Q: What does r²SCAN give for GeOS (space group Cmc21)?
A: The electronic part of the relative permittivity (ε_el) is 4.12.

Q: What does r²SCAN give for Al2SiO5 (space group Imm2, #44)?
A: The electronic part of the relative permittivity (ε_el) is 2.28, the frequency of the lowest-lying optic mode at the zone centre is 112 cm^-1 and the wavenumber of the highest vibrational mode at the Brillouin zone center with TO–LO splitting is 1158 cm^-1.

Task: estimate the r²SCAN result for SnTiO4 (space group I-4m2, #119).
Answer: electronic part of the relative permittivity (ε_el) 4.84, frequency of the lowest-lying optic mode at the zone centre 100 cm^-1 and wavenumber of the highest vibrational mode at the Brillouin zone center with TO–LO splitting 823 cm^-1

Task: estimate the r²SCAN result for OsSbS (space group P21/c, #14).
Answer: electronic part of the relative permittivity (ε_el) 16.19, frequency of the lowest-lying optic mode at the zone centre 110 cm^-1, wavenumber of the highest vibrational mode at the Brillouin zone center with TO–LO splitting 430 cm^-1 and dielectric factor 1/ε∞ − 1/ε0 in the Fröhlich coupling 0.0198

Task: estimate the r²SCAN+U result for CoAg2NaF6 (space group Fm-3m, #225).
Answer: electronic part of the relative permittivity (ε_el) 2.81, frequency of the lowest-lying optic mode at the zone centre -129 cm^-1 and wavenumber of the highest vibrational mode at the Brillouin zone center with TO–LO splitting 655 cm^-1

Task: estimate the r²SCAN result for Bi3CsSe5 (space group Pnma, #62).
Answer: electronic part of the relative permittivity (ε_el) 10.66

Task: estimate the r²SCAN result for NaSbF6 (space group P312, #149).
Answer: electronic part of the relative permittivity (ε_el) 1.90, frequency of the lowest-lying optic mode at the zone centre 80 cm^-1 and wavenumber of the highest vibrational mode at the Brillouin zone center with TO–LO splitting 695 cm^-1

Q: What does r²SCAN give for TaRbB2O6 (space group Pmn21, #31)?
A: The electronic part of the relative permittivity (ε_el) is 3.09, the frequency of the lowest-lying optic mode at the zone centre is -9 cm^-1, the wavenumber of the highest vibrational mode at the Brillouin zone center with TO–LO splitting is 1539 cm^-1 and the ionic part of the dielectric constant (ε_s − ε_∞) is 8.6.

Task: estimate the HSE06 result for K2(ClF4)(HF2) (space group P21/c).
Answer: electronic part of the relative permittivity (ε_el) 1.94, frequency of the lowest-lying optic mode at the zone centre 30 cm^-1 and wavenumber of the highest vibrational mode at the Brillouin zone center with TO–LO splitting 1567 cm^-1

Q: What does r²SCAN give for B2SO6 (space group I-42d, #122)?
A: The electronic part of the relative permittivity (ε_el) is 2.73.

Task: estimate the r²SCAN result for Ga3LiO2F6 (space group P-3m1, #164).
Answer: electronic part of the relative permittivity (ε_el) 2.45, frequency of the lowest-lying optic mode at the zone centre 96 cm^-1 and wavenumber of the highest vibrational mode at the Brillouin zone center with TO–LO splitting 706 cm^-1

Q: What does r²SCAN give for MgSc2O4 (space group Fd-3m)?
A: The electronic part of the relative permittivity (ε_el) is 3.71, the frequency of the lowest-lying optic mode at the zone centre is 132 cm^-1 and the wavenumber of the highest vibrational mode at the Brillouin zone center with TO–LO splitting is 700 cm^-1.